DFT results

wurtzite GaN, Taᵢ, N↑ − N↓ equivalent to 0 μB at q = +3 and 1 μB at q = +2 by HISS (remark: the same atoms are lower as another defect) → ΔQ in the one-dimensional configuration coordinate diagram (+3/+2) 5.31 amu^½ Å, peak atomic displacement for the +3/+2 charge-state pair 0.36 Å
HfSiO₄ [I4₁/amd, tetragonal], Sn_Hf, N↑ − N↓ equivalent to 1 μB at q = +1 and 0 μB at q = 0 by HISS → ΔQ in the one-dimensional configuration coordinate diagram (+1/0) 3.58 amu^½ Å, peak atomic displacement for the +1/0 charge-state pair 0.34 Å
h-BN [P6₃/mmc, hexagonal], Be_B, N↑ − N↓ equivalent to 1 μB at q = 0 and 0 μB at q = -1 by r²SCAN → ΔQ in the one-dimensional configuration coordinate diagram (0/-1) 0.81 amu^½ Å, peak atomic displacement for the 0/-1 charge-state pair 0.03 Å
N-vacancy defect near the interface between Si₄O₅N₂ and Si(001), within a-Si₄O₅N₂, 3.0 Å beyond interface 2, first shell of 3 Si by HSE (remark: one site in one model; the defect moves or rebonds away from this site; its rebonding leaves an atom further out short of a bond; this method missed its lab check; includes rebonding) → ΔQ = (Σ mi ΔR_i²)^½ between charge states +1 and 0 10.8 amu^½ Å
monoclinic HfO₂ [P2₁/c, monoclinic], Hᵢ-V_Hf pair, N↑ − N↓ equivalent to 1 μB at q = -2 and 0 μB at q = -3 by HSE (remark: one charge is never the lowest (negative U)) → ΔQ in the one-dimensional configuration coordinate diagram (-2/-3) 3.72 amu^½ Å, peak atomic displacement for the -2/-3 charge-state pair 0.63 Å
θ-Al2O3 [C2/m], vacancy of O, on the O site with 3 Al neighbours at a mean 1.83 Å, net spin 1 μB at charge +1 and 0 μB at charge 0, in a metastable form at charge 0 by DD-r²SCAN (remark: one charge is never the lowest (negative U)) → ΔQ in the one-dimensional configuration coordinate diagram (+1/0) 2.17 amu^½ Å, peak atomic displacement for the +1/0 charge-state pair 0.25 Å
α-quartz SiO₂, V_O-Zr_Si pair, spin-polarized, total moment 0 μB at charge state +2 and 1 μB at charge state +1, not the lowest-energy structure but a metastable one at charge state +2 by HISS (remark: one charge is never the lowest (negative U)) → ΔQ in the one-dimensional configuration coordinate diagram (+2/+1) 9.04 amu^½ Å, peak atomic displacement for the +2/+1 charge-state pair 1.17 Å
baddeleyite (ZrO₂), Cᵢ, spin-polarized, total moment 1 μB at charge state +3 and 0 μB at charge state +2, not the lowest-energy structure but a metastable one at charge state +2 by HISS (remark: one charge is never the lowest (negative U)) → ΔQ in the one-dimensional configuration coordinate diagram (+3/+2) 2.63 amu^½ Å, peak atomic displacement for the +3/+2 charge-state pair 0.31 Å
near-interface N vacancy in Si₃N₄/GaN(11̄00), 0.5 Å deep in GaN from interface 2, site coordinated by 3 Ga and 1 Si by HSE (remark: one site in one model; one charge is only metastable; this method missed its lab check; includes rebonding) → ΔQ = (Σ mi ΔR_i²)^½ between charge states -1 and -3 7.6 amu^½ Å
cubic Y₂O₃ [Ia3̄, cubic], Al_Y, Y site, CN = 6 (O), d_avg = 2.28 Å, M = 2 μB (q = +2), 1 μB (q = +1) by HISS → ΔQ in the one-dimensional configuration coordinate diagram (+2/+1) 2.73 amu^½ Å, peak atomic displacement for the +2/+1 charge-state pair 0.16 Å
zinc blende ZnTe, Ge_Zn, N↑ − N↓ equivalent to 1 μB at q = +1 and 0 μB at q = 0 by HISS → ΔQ in the one-dimensional configuration coordinate diagram (+1/0) 3.18 amu^½ Å, peak atomic displacement for the +1/0 charge-state pair 0.12 Å
zinc-blende GaP [F-43m], Pd on Ga's site, net spin 2 μB at charge +1 and 3 μB at charge 0 by HISS (remark: the spin is unsure) → ΔQ in the one-dimensional configuration coordinate diagram (+1/0) 1.61 amu^½ Å, peak atomic displacement for the +1/0 charge-state pair 0.10 Å